crystal; system; method; remark; result
PH3(ads) → PH2(ads) + H(ads) on IrAl(110) with mixed Al/Ir termination; -; RPBE//rev-vdW-DF2; not checked against measurements; surface reaction energy ΔE, each adsorbate in its own cell -0.73 eV
subsurface interstitial S under the Si-terminated tetragonal MoSi2(112) surface; 1.2 S atoms/nm², most stable site 2.15 to 4.3 Å deep; BEEF-vdW on rescaled rev-vdW-DF2 geometries; "the same calculation in rev-vdW-DF2 missed its lab check on pure metals; metastable, as a structure with a displaced host atom lies over 1 eV lower"; "energy change on absorbing S from H2S(g) and releasing H2(g) (negative if energetically favourable) 5.40 eV; ΔE relative to on-surface S 6.65 eV"
gaseous InMe2(AsH3); name: (arsine)dimethylindium; PBE0-D3(BJ)//ωB97X-D3(BJ); not checked against measurements; "vertical ionization energy 6.18 eV; ionization energy (adiabatic) 5.28 eV; EA_vert 0.60 eV; adiabatic electron affinity E_ea 1.12 eV; anion vertical detachment energy 1.53 eV"
HCl-adsorbed a-InGaZnO4 (6.0 HCl/nm², initially bare surface); 1.16 nm^2 surface supercell; HSE06//r2SCAN+rVV10; "a rebuilt layer, which a real surface needn't reach; one patch of a glass that a learned potential made"; vacuum level shift relative to the unmodified surface, referenced to the electrostatic potential deep in the slab 0.32 eV
amorphous Al2O3 on amorphous InGa3Zn2O8; "Zn atom (bonded to 1 H at 1.68 Å and 3 O at 1.92 to 2.06 Å; bonded to the added H; 0.3 Å into the amorphous InGa3Zn2O8 from the interface) at an O vacancy with added 2 H (charge +2; 0.9 Å into the amorphous InGa3Zn2O8 from the interface) in a stack"; HSE06 ΔSCF; "atoms' shifts narrowly missed their lab check; one small model of the interface; includes a wider rearrangement of the stack"; ΔBE (Zn 2p, same atom, with defect minus without) 0.89 eV
Si(001)–Si2N2O interface; "N atom (bonded to 3 Si at 1.73 to 1.78 Å; 0.4 Å into the Si from the interface) in a stack"; hybrid DFT (HSE06); one small model of the interface; ground-state intrinsic atomic orbital charge q_IAO of N -1.08 e
bare tungsten(110); "reaction PhPO3H2 → C6H6O3P* + H* (by O-H scission; PhPO3H2 = phenylphosphonic acid), at a gas pressure of 10 Pa, in a 1.13 nm² simulation cell"; transition-state theory on rev-vdW-DF2//r2SCAN+rVV10; this method missed its lab check on sticking probabilities; "common logarithm of the forward reaction rate coefficient (per second, from the adsorbed state) at 250 °C 13.0; log10(k_−1/s⁻¹) for the reverse step at 250 °C -4.1; log10 of the fraction of impinging molecules that react at 250 °C 0.0"
amorphous Ga-Zn oxide (Ga:Zn = 2:1); "O atom (bonded to 3 Ga; 2.84 Å from the defect) at an O vacancy holding one H (charge -1; as H on metal; the missing O was bonded to 2 Ga and 1 Zn; nearest metals Ga at 1.3 Å, Ga at 2.0 Å, Zn at 2.1 Å, Ga at 3.1 Å and Ga at 3.3 Å)"; DFT (r2SCAN); "not checked against measurements; a learned potential made the glass; metals trap two of the electrons, and in HSE06 such forms are almost never as stable as charge +1; without the cell's charged background, about 0.2 eV higher per unit of positive charge; with the core hole its sign may differ"; "O 1s BE shift (initial state only) vs. mean O BE of the defect-free film 0.77 eV; defect-induced initial-state shift in the O 1s binding energy of the same atom 0.04 eV"